{"compound": "amorphous In-Zn-O with In:Zn = 1:2", "system": "O atom (bonded to 3 In and 1 Zn; to 2 In and 1 Zn without the defect; 3.97 Å from the defect) at interstitial H (charge -1; as a hydroxyl; nearest metals In at 2.4 Å, Zn at 2.5 Å, Zn at 2.5 Å, In at 2.6 Å and Zn at 3.4 Å)", "method": "LAK on r2SCAN geometries", "remark": "such values missed their lab check; a learned potential made the glass; it may ionize in a larger cell; metals trap two of the electrons, and in HSE06 such forms are almost never as stable as charge +1; the sign means little, as η is near 1", "¹⁷O quadrupole coupling C_Q (eQV_zz/h) [MHz]": -1.62}
{"compound": "amorphous In-Ga-Zn oxide (In:Ga:Zn = 3:2:1)", "system": "O atom (bonded to 1 In and 2 Ga; 2.57 Å from the defect) at interstitial H (charge -1; as H on metal; nearest metals Ga at 1.7 Å, Zn at 1.7 Å, Ga at 2.4 Å, In at 2.9 Å and In at 2.9 Å)", "method": "r2SCAN", "remark": "such values missed their lab check; a learned potential made the glass; usually not the lowest form at this charge", "¹⁷O quadrupole coupling C_Q (eQV_zz/h) [MHz]": 4.12, "quadrupolar asymmetry parameter η_Q": 0.66}
{"compound": "amorphous In-Ga oxide (In:Ga = 1:5)", "system": "O atom (bonded to 3 Ga; 3.26 Å from the defect) at an O vacancy with two H 4.2 and 7.2 Å away (charge +2; as one H on metal and a hydroxyl; the missing O was bonded to 3 Ga; the metals nearest to the vacant site are Ga at 1.9 Å, Ga at 2.2 Å, Ga at 2.3 Å, Ga at 3.0 Å and Ga at 3.0 Å)", "method": "r2SCAN", "remark": "such values missed their lab check; a learned potential made the glass", "¹⁷O quadrupole coupling C_Q (eQV_zz/h) [MHz]": 5.27, "quadrupolar asymmetry parameter η_Q": 0.50}
{"compound": "amorphous Ga-Zn-O with Ga:Zn = 2:1", "system": "O atom (bonded to 3 Ga; 3.04 Å from the defect) at an O vacancy (charge +2; the missing O was bonded to 3 Ga; nearest metals Ga at 2.5 Å, Ga at 3.3 Å, Zn at 3.3 Å, Zn at 3.4 Å and Ga at 3.5 Å)", "method": "LAK on r2SCAN geometries", "remark": "such values missed their lab check; a learned potential made the glass; includes a lasting rearrangement of the glass", "¹⁷O quadrupole coupling C_Q (eQV_zz/h) [MHz]": 4.79}
{"compound": "amorphous In-Ga-Zn oxide (In:Ga:Zn = 2:3:1)", "system": "O atom (bonded to 1 In and 2 Ga; 3.45 Å from the defect) at an O vacancy (charge +2; the missing O was bonded to 1 In and 2 Ga; nearest metals Ga at 2.0 Å, In at 2.0 Å, Ga at 3.0 Å, Ga at 3.1 Å and Ga at 3.5 Å)", "method": "LAK on r2SCAN geometries", "remark": "such values missed their lab check; a learned potential made the glass", "¹⁷O quadrupole coupling C_Q (eQV_zz/h) [MHz]": 5.01}
{"compound": "amorphous In-Ga-O with In:Ga = 2:1", "system": "O atom (bonded to 3 In and 1 Ga at 1.85 to 2.32 Å), defect-free, melt-quenched sample 5", "method": "LAK on r2SCAN geometries", "remark": "such values missed their lab check; a learned potential made the glass", "¹⁷O quadrupole coupling C_Q (eQV_zz/h) [MHz]": -2.93}
{"compound": "amorphous In-Ga-Zn oxide (In:Ga:Zn = 1:3:6)", "system": "O atom (bonded to 1 Ga and 3 Zn; to 1 Ga and 2 Zn without the defect; 2.46 Å from the defect) at interstitial H (charge -1; as H on metal; nearest metals Zn at 1.7 Å, Ga at 1.7 Å, Zn at 2.5 Å, Zn at 2.9 Å and Zn at 3.1 Å)", "method": "LAK on r2SCAN geometries", "remark": "such values missed their lab check; a learned potential made the glass; usually not the lowest form at this charge", "¹⁷O quadrupole coupling C_Q (eQV_zz/h) [MHz]": 2.96}
{"compound": "amorphous In-Ga-O with In:Ga = 3:1", "system": "O atom (bonded to 2 In and 1 Ga; 2.62 Å from the defect) at interstitial H (charge +1; as a hydroxyl; nearest metals Ga at 2.5 Å, In at 2.5 Å, Ga at 2.7 Å, In at 2.7 Å and Ga at 3.0 Å)", "method": "HSE06 on r2SCAN geometries", "remark": "such values missed their lab check; a learned potential made the glass; includes a lasting rearrangement of the glass", "¹⁷O quadrupole coupling C_Q (eQV_zz/h) [MHz]": 4.35}